Relaxed structures from a DFT study of O on Si's site at the extrinsic stacking fault on (111) in Si (Fd-3m)

They can include metastable forms, forms that only their symmetry keeps from distorting, and reference structures, such as a clean host or a free molecule. Many lattices were held, and may come from another functional. Learned potentials proposed many of the starting structures, and made any amorphous part.

A periodic cell with the fault and a point defect at one site (1 O and 239 Si atoms), relaxed in r2SCAN:
240
Lattice="11.54 -6.6626 0 0 13.3252 0 0 0 31.4439" pbc="T T T"
Si 5.77 -3.316 0.003
Si 9.628 -3.335 0.003
Si 9.606 3.327 0.003
Si 0.011 6.659 0.003
Si 7.683 6.659 0.003
Si 1.924 10.009 0.004
Si 7.704 -0.005 2.347
Si 3.846 0.306 2.325
Si 2.185 3.186 2.316
Si 5.508 3.186 2.316
Si 3.846 6.679 2.346
Si 11.528 6.658 2.347
Si 9.691 -3.35 2.357
Si 5.753 -3.255 2.357
O 3.847 2.236 2.383
Si 9.543 3.311 2.357
Si 0.055 6.613 2.356
Si 7.639 6.613 2.356
Si 1.941 10.07 2.357
Si 7.694 -4.44 3.131
Si 9.636 -1.119 3.135
Si 1.973 -0.98 3.136
Si 5.72 -0.981 3.136
Si 0.138 2.203 3.135
Si 7.555 2.203 3.135
Si 2.009 5.448 3.135
Si 5.684 5.448 3.135
Si 9.597 5.543 3.135
Si -0.001 8.885 3.131
Si 3.847 8.908 3.135
Si 7.693 -4.442 5.483
Si 1.928 -1.079 5.492
Si 5.765 -1.08 5.493
Si 9.623 -1.114 5.488
Si 0.03 2.21 5.491
Si 3.846 2.216 5.452
Si 7.662 2.21 5.491
Si 1.947 5.532 5.491
Si 5.745 5.532 5.491
Si 9.61 5.549 5.488
Si 0 8.883 5.483
Si 3.846 8.891 5.488
Si 9.625 -5.55 6.257
Si 3.846 -2.209 6.265
Si 7.687 -2.215 6.257
Si 1.958 1.131 6.294
Si 5.735 1.13 6.293
Si 9.608 1.113 6.257
Si 0.009 4.436 6.265
Si 3.846 4.398 6.289
Si 7.683 4.436 6.265
Si 1.926 7.764 6.257
Si 5.768 7.765 6.257
Si 0.006 11.11 6.257
Si 9.62 -5.552 8.617
Si 3.846 -2.218 8.623
Si 7.691 -2.219 8.617
Si 1.924 1.111 8.642
Si 5.769 1.111 8.642
Si 9.613 1.111 8.617
Si 0.003 4.44 8.622
Si 3.846 4.439 8.639
Si 7.69 4.44 8.622
Si 1.924 7.769 8.617
Si 5.769 7.769 8.617
Si 0.002 11.106 8.617
Si 9.616 -3.331 9.401
Si 3.846 0 9.419
Si 7.695 -0.001 9.412
Si 11.538 0 9.401
Si 1.923 3.331 9.419
Si 5.77 3.331 9.419
Si 9.618 3.332 9.401
Si 3.847 6.663 9.411
Si 7.695 6.663 9.401
Si 11.538 6.661 9.412
Si 1.924 9.992 9.401
Si 5.769 9.992 9.401
Si 9.616 -3.332 11.758
Si 3.846 -0.003 11.769
Si 7.696 -0.003 11.765
Si 1.921 3.331 11.769
Si 5.771 3.331 11.769
Si 9.617 3.33 11.758
Si -0.001 6.662 11.758
Si 3.846 6.665 11.764
Si 7.693 6.662 11.758
Si 11.536 6.659 11.765
Si 1.923 9.992 11.758
Si 5.77 9.992 11.758
Si 7.693 -4.443 12.547
Si 0 8.882 12.547
Si 11.538 -4.444 12.552
Si 5.772 -1.113 12.552
Si 9.619 -1.113 12.552
Si 3.847 2.22 12.554
Si 7.696 2.219 12.552
Si 9.614 5.549 12.552
Si 1.923 5.553 12.551
Si 5.77 5.553 12.551
Si 3.847 8.885 12.551
Si 1.921 12.212 12.551
Si 5.771 -1.113 14.926
Si 9.619 -1.113 14.926
Si -0.001 2.219 14.926
Si 3.847 2.219 14.927
Si 7.695 2.219 14.926
Si 9.615 5.549 14.926
Si 1.924 5.552 14.926
Si 5.771 5.552 14.926
Si 0 8.882 14.923
Si 3.847 8.883 14.925
Si 7.694 8.882 14.923
Si 1.923 12.212 14.926
Si 9.616 -3.334 15.713
Si 3.847 -0.003 15.713
Si 7.695 -0.003 15.713
Si 1.923 3.33 15.713
Si 5.771 3.33 15.713
Si 9.618 3.329 15.713
Si 0 6.661 15.714
Si 3.847 6.662 15.713
Si 7.693 6.662 15.713
Si 1.923 9.991 15.713
Si 5.771 9.991 15.713
Si -0.001 13.323 15.713
Si 9.617 -3.333 18.065
Si 0.001 -0.002 18.065
Si 3.847 -0.002 18.065
Si 7.694 -0.002 18.065
Si 1.924 3.33 18.066
Si 5.771 3.33 18.066
Si 9.618 3.33 18.065
Si 0.001 6.662 18.065
Si 3.848 6.661 18.065
Si 7.694 6.662 18.065
Si 1.924 9.992 18.065
Si 5.771 9.992 18.065
Si 9.618 -5.554 18.853
Si 7.694 -2.222 18.853
Si 1.924 1.109 18.854
Si 5.771 1.109 18.854
Si 9.617 1.109 18.853
Si 0 4.44 18.852
Si 3.847 4.441 18.854
Si 7.695 4.441 18.852
Si 1.924 7.771 18.853
Si 5.771 7.771 18.853
Si 0.001 11.103 18.853
Si 3.847 11.102 18.852
Si 9.618 -5.553 21.227
Si 7.694 -2.222 21.227
Si 1.924 1.109 21.229
Si 5.771 1.109 21.229
Si 9.617 1.11 21.227
Si 0 4.441 21.226
Si 3.847 4.442 21.229
Si 7.695 4.441 21.226
Si 1.924 7.771 21.227
Si 5.771 7.771 21.227
Si 0.002 11.103 21.227
Si 3.848 11.102 21.226
Si 9.617 -3.331 22.015
Si 3.848 -0.002 22.015
Si 7.695 -0.001 22.018
Si 1.923 3.331 22.015
Si 5.772 3.331 22.015
Si 9.619 3.331 22.015
Si 0 6.662 22.015
Si 3.848 6.663 22.018
Si 7.696 6.662 22.015
Si 1.925 9.992 22.015
Si 5.771 9.992 22.015
Si 0 13.324 22.018
Si 9.616 -3.331 24.368
Si 3.847 -0.003 24.369
Si 7.696 -0.002 24.373
Si 11.539 0.001 24.368
Si 1.922 3.332 24.369
Si 5.772 3.332 24.369
Si 9.619 3.332 24.368
Si 3.847 6.665 24.373
Si 7.696 6.663 24.368
Si 11.539 6.661 24.373
Si 1.924 9.991 24.368
Si 5.771 9.992 24.368
Si 3.847 2.221 25.146
Si 7.694 -4.442 25.155
Si 11.537 -4.441 25.152
Si 5.771 -1.114 25.152
Si 9.62 -1.112 25.16
Si 7.697 2.222 25.152
Si 1.921 5.555 25.152
Si 5.773 5.555 25.152
Si 9.615 5.551 25.16
Si 0.001 8.883 25.155
Si 3.848 8.887 25.161
Si 1.923 12.211 25.152
Si 7.694 -4.441 27.512
Si 11.534 -4.441 27.507
Si 5.774 -1.115 27.507
Si 9.623 -1.113 27.519
Si 3.847 2.222 27.498
Si 7.7 2.221 27.507
Si 9.611 5.549 27.519
Si 1.92 5.559 27.506
Si 5.773 5.559 27.506
Si 0 8.884 27.512
Si 3.847 8.892 27.52
Si 1.92 12.21 27.507
Si 3.847 -2.208 28.308
Si 7.698 -2.222 28.302
Si 1.919 1.109 28.271
Si 5.775 1.109 28.271
Si 9.621 1.109 28.301
Si 0.009 4.438 28.306
Si 3.847 4.449 28.269
Si 7.685 4.438 28.306
Si 11.536 4.44 28.302
Si 1.924 7.779 28.302
Si 5.77 7.779 28.301
Si 9.613 7.771 28.302
Si 1.919 1.11 30.617
Si 5.774 1.11 30.617
Si 3.847 4.449 30.616
Si 3.847 -2.203 30.672
Si 7.7 -2.22 30.66
Si 9.621 1.107 30.659
Si 0.011 4.437 30.669
Si 7.682 4.437 30.669
Si 11.533 4.442 30.66
Si 1.926 7.782 30.659
Si 5.768 7.782 30.659
Si 9.612 7.77 30.659
Si 0.002 0.003 31.434
Si 3.847 0.039 31.426
Si 7.692 0.003 31.434
Si 1.952 3.317 31.42
Si 5.741 3.318 31.42
Si 3.847 6.663 31.434

A periodic cell with the fault and a point defect at one site (1 O and 239 Si atoms), relaxed in r2SCAN:
240
Lattice="11.54 -6.6626 0 0 13.3252 0 0 0 31.4439" pbc="T T T"
Si 1.865 3.365 0.014
Si 7.656 6.668 0
Si 1.9 10.023 0
Si 3.831 0.113 0.1
Si 5.664 3.288 0.102
Si 11.529 -6.63 2.348
Si 5.739 -3.313 2.344
Si 9.586 -3.344 2.335
Si 7.707 -0.008 2.349
Si 11.535 0.031 2.334
Si 1.946 3.317 2.341
Si 9.586 3.35 2.344
Si 7.631 6.609 2.347
Si 3.813 6.655 2.347
Si 1.939 10.073 2.347
Si 3.941 0.244 2.498
Si 5.606 3.127 2.499
Si 5.78 -1.087 3.145
Si 9.625 -1.116 3.119
Si 1.972 -0.985 3.136
Si 7.678 2.201 3.145
Si 0.001 2.26 3.089
Si 11.536 2.267 3.121
Si 5.685 5.447 3.137
Si 1.889 5.531 3.089
Si 9.603 5.565 3.123
Si 3.829 8.889 3.123
Si 7.65 8.863 3.121
O 4.454 1.873 3.389
Si 3.978 2.146 5.199
Si 0.02 2.219 5.436
Si 1.935 5.537 5.436
Si 1.934 -1.117 5.475
Si 5.807 -1.136 5.49
Si 9.637 -1.122 5.473
Si 7.735 2.202 5.49
Si 5.781 5.547 5.475
Si 9.627 5.543 5.474
Si 0.025 8.876 5.47
Si 3.86 8.88 5.474
Si 7.712 8.866 5.471
Si 2.001 1.135 6.123
Si 3.865 4.364 6.124
Si 9.646 -5.561 6.247
Si 5.809 1.089 6.237
Si 0.022 4.429 6.248
Si 1.946 7.753 6.247
Si 3.864 -2.226 6.256
Si 7.725 -2.245 6.265
Si 9.654 1.096 6.265
Si 7.706 4.43 6.257
Si 5.785 7.768 6.255
Si 0.012 11.095 6.254
Si 1.978 1.127 8.522
Si 3.86 4.386 8.522
Si 9.638 -5.558 8.6
Si 3.861 -2.229 8.609
Si 7.711 -2.235 8.615
Si 5.779 1.105 8.597
Si 9.639 1.102 8.615
Si 0.016 4.433 8.601
Si 7.708 4.434 8.609
Si 1.939 7.758 8.6
Si 5.785 7.761 8.605
Si 0.018 11.098 8.605
Si 0.045 0.008 9.345
Si 3.862 6.62 9.346
Si 9.637 -3.341 9.395
Si 3.86 -0.003 9.377
Si 7.707 -0.008 9.382
Si 1.943 3.32 9.369
Si 5.78 3.322 9.378
Si 9.633 3.326 9.393
Si 0.019 6.651 9.395
Si 7.713 6.656 9.389
Si 1.939 9.981 9.388
Si 5.783 9.982 9.393
Si 9.629 -3.338 11.747
Si 0.027 0.003 11.715
Si 3.854 -0.002 11.736
Si 7.7 -0.004 11.74
Si 1.938 3.323 11.73
Si 5.775 3.326 11.736
Si 9.628 3.328 11.745
Si 3.857 6.637 11.715
Si 0.012 6.655 11.748
Si 7.706 6.658 11.742
Si 1.933 9.985 11.742
Si 5.779 9.986 11.746
Si 7.704 -4.447 12.535
Si 1.935 -1.116 12.528
Si 5.776 -1.115 12.529
Si 9.625 -1.115 12.533
Si 0.016 2.216 12.528
Si 3.855 2.216 12.533
Si 7.7 2.218 12.529
Si 1.936 5.541 12.528
Si 5.781 5.545 12.528
Si 9.638 5.555 12.518
Si 0.01 8.877 12.535
Si 3.855 8.864 12.518
Si 7.697 -4.443 14.91
Si 1.927 -1.112 14.906
Si 5.771 -1.111 14.907
Si 9.618 -1.111 14.909
Si 0.006 2.219 14.906
Si 3.849 2.219 14.909
Si 7.695 2.221 14.907
Si 1.928 5.548 14.906
Si 5.773 5.551 14.906
Si 9.625 5.554 14.899
Si 0.003 8.882 14.91
Si 3.849 8.875 14.899
Si 9.62 -3.333 15.698
Si 0.004 -0.001 15.699
Si 3.847 -0.001 15.699
Si 7.694 0 15.698
Si 1.926 3.33 15.701
Si 5.771 3.331 15.699
Si 9.619 3.333 15.695
Si 0.003 6.66 15.698
Si 3.849 6.659 15.699
Si 7.698 6.66 15.695
Si 1.927 9.991 15.695
Si 5.769 9.991 15.694
Si 11.537 -6.661 18.053
Si 5.765 -3.33 18.051
Si 9.614 -3.33 18.053
Si 3.842 0.002 18.054
Si 7.689 0.003 18.053
Si 11.538 0.002 18.053
Si 1.92 3.333 18.056
Si 5.766 3.335 18.054
Si 9.613 3.335 18.051
Si 3.844 6.665 18.054
Si 7.691 6.664 18.051
Si 1.921 9.996 18.051
Si 9.612 -5.551 18.844
Si 3.842 -2.219 18.843
Si 7.688 -2.219 18.842
Si 11.536 -2.218 18.845
Si 1.918 1.113 18.847
Si 5.764 1.114 18.843
Si 9.613 1.114 18.842
Si 3.842 4.446 18.847
Si 7.689 4.444 18.843
Si 11.536 4.444 18.843
Si 1.92 7.776 18.844
Si 5.766 7.775 18.843
Si 3.835 -2.214 21.22
Si 7.681 -2.214 21.22
Si 11.528 -2.214 21.221
Si 1.908 1.116 21.226
Si 5.756 1.119 21.219
Si 9.605 1.118 21.22
Si 7.682 4.449 21.22
Si 11.529 4.448 21.221
Si 3.834 4.452 21.226
Si 1.913 7.781 21.222
Si 5.759 7.78 21.221
Si 9.604 7.779 21.222
Si 5.757 -3.324 22.012
Si 9.605 -3.325 22.012
Si 3.833 0.007 22.012
Si 7.679 0.009 22.01
Si 11.528 0.008 22.012
Si 1.91 3.339 22.014
Si 5.757 3.34 22.012
Si 9.604 3.339 22.012
Si 3.835 6.675 22.02
Si 7.681 6.669 22.014
Si 11.524 6.667 22.02
Si 1.912 10.002 22.014
Si 5.752 -3.319 24.37
Si 9.599 -3.322 24.368
Si 3.826 0.011 24.367
Si 7.671 0.013 24.366
Si 11.523 0.011 24.368
Si 1.904 3.342 24.371
Si 5.75 3.344 24.368
Si 9.598 3.341 24.369
Si 3.829 6.682 24.381
Si 7.673 6.671 24.371
Si 11.515 6.669 24.381
Si 1.906 10.007 24.371
Si 9.595 -1.098 25.147
Si 7.675 -4.432 25.154
Si 11.521 -4.433 25.16
Si 1.904 -1.099 25.16
Si 5.748 -1.098 25.155
Si 3.828 2.232 25.153
Si 7.673 2.234 25.155
Si 11.522 2.232 25.154
Si 1.906 5.564 25.16
Si 5.75 5.563 25.161
Si 9.587 5.556 25.172
Si 3.829 8.907 25.173
Si 7.67 -4.43 27.511
Si 11.517 -4.429 27.519
Si 1.897 -1.091 27.52
Si 5.743 -1.094 27.514
Si 9.589 -1.094 27.501
Si 3.822 2.235 27.51
Si 7.666 2.236 27.514
Si 11.518 2.235 27.511
Si 1.901 5.566 27.519
Si 5.741 5.565 27.52
Si 9.573 5.553 27.538
Si 3.824 8.921 27.539
Si 3.821 -2.173 28.344
Si 7.668 -2.206 28.292
Si 11.508 -2.202 28.29
Si 1.904 1.126 28.309
Si 5.745 1.126 28.295
Si 9.592 1.126 28.292
Si 7.64 4.441 28.344
Si 3.823 4.451 28.309
Si 11.513 4.455 28.301
Si 1.903 7.792 28.302
Si 5.745 7.791 28.301
Si 9.59 7.781 28.302
Si 7.664 -2.208 30.647
Si 11.499 -2.198 30.642
Si 9.591 1.129 30.647
Si 3.817 -2.143 30.725
Si 5.75 1.122 30.651
Si 1.9 1.152 30.667
Si 3.798 4.44 30.668
Si 7.611 4.428 30.725
Si 11.508 4.46 30.655
Si 1.905 7.795 30.658
Si 5.738 7.792 30.655
Si 9.589 7.777 30.658
Si 11.523 -6.646 31.438
Si 5.738 -3.306 31.439
Si 9.584 -3.321 31.429
Si 7.675 0.01 31.437
Si 11.515 0.022 31.429
Si 9.579 3.346 31.44
Si 3.824 6.668 31.438

A periodic cell with the fault and a point defect at one site (1 O and 239 Si atoms), relaxed in r2SCAN:
240
Lattice="11.54 -6.6626 0 0 13.3252 0 0 0 31.4439" pbc="T T T"
Si 5.771 -3.281 -0.001
Si 1.923 10.044 -0.001
Si 3.847 0.151 0.205
Si 5.801 -3.323 2.346
Si 9.706 -3.312 2.341
Si 0.016 0.029 2.35
Si 7.678 0.03 2.349
Si 11.53 0.021 2.325
Si 2.148 3.423 2.278
Si 5.546 3.422 2.279
Si 9.528 3.351 2.342
Si 3.847 6.729 2.328
Si 7.703 6.685 2.326
Si 1.894 10 2.346
Si 3.847 0.058 2.659
Si 7.749 -4.429 3.124
Si 9.618 -1.091 3.123
Si 11.485 2.231 3.124
Si 0.176 2.261 3.102
Si 7.518 2.262 3.103
Si 1.939 5.596 3.095
Si 5.754 5.595 3.095
Si 9.615 5.572 3.123
Si 3.847 8.923 3.125
Si 5.805 -1.13 3.166
Si 1.889 12.193 3.166
O 3.846 1.355 3.739
Si 3.846 1.918 5.33
Si 1.94 5.503 5.442
Si 5.753 5.503 5.442
Si 5.808 -1.18 5.514
Si 9.618 -1.148 5.476
Si 0.027 2.195 5.458
Si 7.667 2.196 5.458
Si 11.529 2.166 5.475
Si 9.615 5.515 5.477
Si 7.705 8.829 5.475
Si 3.847 8.858 5.477
Si 1.885 12.144 5.513
Si 3.847 4.257 6.073
Si 9.596 1.075 6.245
Si 0.013 4.413 6.248
Si 7.68 4.413 6.248
Si 1.931 7.723 6.245
Si 5.764 7.723 6.245
Si 9.638 7.737 6.245
Si 7.719 -2.289 6.281
Si 1.897 1.036 6.286
Si 5.796 1.036 6.286
Si 11.515 4.373 6.281
Si 3.847 11.07 6.272
Si 3.847 4.34 8.489
Si 7.703 -2.268 8.629
Si 1.922 1.069 8.633
Si 5.771 1.069 8.633
Si 9.606 1.078 8.605
Si 0.005 4.41 8.604
Si 7.689 4.41 8.604
Si 11.531 4.394 8.629
Si 1.926 7.731 8.599
Si 5.767 7.73 8.599
Si 9.627 7.74 8.605
Si 3.847 11.068 8.624
Si 3.847 6.577 9.331
Si 9.63 -3.369 9.403
Si 3.847 -0.038 9.41
Si 7.696 -0.043 9.404
Si 11.537 -0.031 9.387
Si 1.93 3.296 9.38
Si 5.764 3.297 9.38
Si 9.604 3.294 9.404
Si 7.697 6.632 9.386
Si 11.537 6.619 9.404
Si 5.77 9.95 9.398
Si 1.925 9.95 9.398
Si 11.539 -0.025 11.743
Si 1.929 3.307 11.739
Si 5.764 3.307 11.739
Si 3.846 6.611 11.705
Si 7.694 6.637 11.743
Si 9.623 -3.36 11.755
Si 3.846 -0.028 11.76
Si 7.694 -0.03 11.756
Si 9.61 3.302 11.755
Si 1.923 9.961 11.75
Si 5.77 9.961 11.75
Si -0.001 13.294 11.756
Si 5.77 -1.141 12.542
Si 9.62 -1.137 12.541
Si 0.008 2.194 12.538
Si 3.847 2.198 12.539
Si 7.686 2.195 12.538
Si 11.537 2.194 12.539
Si 1.924 5.526 12.53
Si 5.769 5.526 12.53
Si 9.613 5.526 12.541
Si 3.847 8.837 12.518
Si 7.696 8.857 12.538
Si 1.924 12.184 12.542
Si 5.77 -1.126 14.916
Si 9.618 -1.124 14.916
Si 0.004 2.207 14.914
Si 3.847 2.208 14.914
Si 7.689 2.207 14.914
Si 11.538 2.207 14.913
Si 1.925 5.539 14.908
Si 5.769 5.539 14.908
Si 9.615 5.539 14.916
Si 3.847 8.861 14.9
Si 7.695 8.87 14.913
Si 1.924 12.199 14.916
Si 9.619 -3.344 15.702
Si 3.847 -0.012 15.703
Si 7.693 -0.013 15.703
Si 1.925 3.321 15.703
Si 5.768 3.321 15.703
Si 9.615 3.319 15.702
Si 3.847 6.648 15.701
Si 0.002 6.65 15.702
Si 7.691 6.651 15.703
Si 1.926 9.977 15.698
Si 5.767 9.977 15.698
Si 0 13.312 15.703
Si 9.618 -3.333 18.055
Si 3.847 -0.001 18.055
Si 7.693 -0.002 18.056
Si 1.925 3.332 18.057
Si 5.769 3.332 18.057
Si 9.616 3.33 18.056
Si 0.001 6.662 18.056
Si 3.847 6.662 18.056
Si 7.693 6.662 18.056
Si 1.925 9.991 18.053
Si 5.769 9.991 18.052
Si 0.001 13.323 18.056
Si 9.618 -5.552 18.844
Si 3.847 -2.221 18.843
Si 7.693 -2.222 18.844
Si 1.924 1.111 18.844
Si 5.77 1.111 18.845
Si 9.616 1.11 18.844
Si 0 4.442 18.845
Si 3.847 4.444 18.849
Si 7.693 4.442 18.845
Si 1.924 7.774 18.846
Si 5.769 7.774 18.846
Si 0.001 11.103 18.844
Si 9.62 -5.539 21.219
Si 3.847 -2.208 21.219
Si 7.694 -2.209 21.222
Si 1.925 1.123 21.22
Si 5.769 1.124 21.221
Si 9.614 1.124 21.219
Si 0 4.456 21.22
Si 3.847 4.46 21.226
Si 7.694 4.456 21.22
Si 1.923 7.789 21.221
Si 5.771 7.789 21.221
Si 0.001 11.116 21.222
Si 5.77 -3.315 22.014
Si 9.619 -3.317 22.011
Si 0.003 0.014 22.012
Si 3.847 0.013 22.011
Si 7.691 0.014 22.012
Si 11.538 0.017 22.006
Si 1.924 3.346 22.01
Si 5.77 3.347 22.01
Si 9.615 3.345 22.011
Si 3.847 6.685 22.017
Si 7.696 6.679 22.007
Si 1.925 10.01 22.014
Si 5.77 -3.303 24.37
Si 9.621 -3.308 24.367
Si 0.005 0.024 24.369
Si 3.847 0.022 24.366
Si 7.689 0.024 24.369
Si 11.536 0.028 24.359
Si 1.925 3.357 24.364
Si 5.769 3.357 24.364
Si 9.613 3.355 24.367
Si 3.847 6.702 24.375
Si 7.698 6.691 24.359
Si 1.924 10.022 24.371
Si 9.616 -1.084 25.148
Si 3.847 2.244 25.149
Si 1.921 5.584 25.138
Si 5.774 5.584 25.139
Si 9.618 5.578 25.148
Si 7.696 -4.414 25.15
Si 1.927 -1.084 25.163
Si 5.767 -1.085 25.163
Si 0.006 2.245 25.156
Si 7.688 2.246 25.157
Si 11.538 2.248 25.15
Si 3.847 8.927 25.175
Si 7.697 -4.405 27.506
Si 1.928 -1.073 27.525
Si 5.766 -1.073 27.525
Si 9.615 -1.075 27.505
Si 0.011 2.252 27.516
Si 3.847 2.254 27.505
Si 7.683 2.253 27.516
Si 11.536 2.258 27.506
Si 1.919 5.598 27.489
Si 5.775 5.598 27.489
Si 9.619 5.587 27.505
Si 3.847 8.951 27.543
Si 3.847 4.489 28.248
Si 9.621 -5.517 28.291
Si 7.696 -2.185 28.298
Si 1.935 1.144 28.317
Si 5.759 1.144 28.317
Si 9.612 1.146 28.291
Si 0.004 4.48 28.283
Si 7.69 4.481 28.283
Si 11.538 4.477 28.298
Si 1.923 7.816 28.288
Si 5.771 7.816 28.289
Si 3.847 -2.147 28.37
Si 9.629 -5.51 30.645
Si 9.604 1.153 30.645
Si 0.001 4.498 30.638
Si 3.847 4.503 30.586
Si 7.692 4.498 30.638
Si 1.926 7.827 30.641
Si 5.768 7.827 30.641
Si 7.699 -2.181 30.656
Si 1.941 1.161 30.681
Si 5.753 1.161 30.681
Si 11.535 4.482 30.656
Si 3.847 -2.095 30.762
Si 9.634 -3.291 31.433
Si 0.01 0.04 31.44
Si 7.685 0.04 31.439
Si 11.537 0.052 31.421
Si 1.943 3.398 31.401
Si 5.751 3.398 31.401
Si 9.6 3.372 31.433
Si 3.847 6.709 31.416
Si 7.697 6.715 31.422
